Task: estimate the DFT-r2SCAN result for an unsupported (110) film with a thickness of 0.48 nm, made of cubic hafnium nitride [Fm-3m, no. 225] (thickness of 3 atomic planes) (remark: magnetic here, unlike the bulk, perhaps spuriously).
Answer: relaxed interlayer spacing d_1,2 (layers numbered from the top) 1.526 angstrom and relaxed interlayer spacing d_2,3 (layers numbered from the top) 1.526 angstrom

Task: estimate the DFT-r2SCAN result for the Ca(Al) defect in rhombohedral lanthanum aluminate [R-3c, no. 167].
Answer: Bader charge of the Ca atom in charge state -1 1.47 e

Task: estimate the PW6B95-D3(BJ)//ωB97X-D3(BJ) result for the gas-phase ligand exchange Ti(N(CH3)2)2Cl2 + SiH2Cl2 → Ti(N(CH3)2)Cl3 + SiH2ClN(CH3)2 (remark: not checked against measurements; a lower saddle may exist).
Answer: relative enthalpy ΔH of the singlet TS in step 2 of 2 at 298 K (separated reactants as zero) 5.9 kJ mol⁻¹

Q: What does PBEsol on r2SCAN+rVV10 geometries give for a free-standing TiO2(110) thin film (rutile, P42/mnm, 6 cation layers) (2×1 surface cell, unpassivated, 2 N substituting O plus 1 O vacancy per 38 Å² cell, dopants in the outermost cation layer) (remark: not checked against measurements)?
A: The energy of solution of nitrogen from NH3, releasing H2O is 2.237 eV per N and the ΔE_vac(doped) − ΔE_vac(undoped) with ΔE_vac taken as dopant-side face minus far face is -0.72 eV.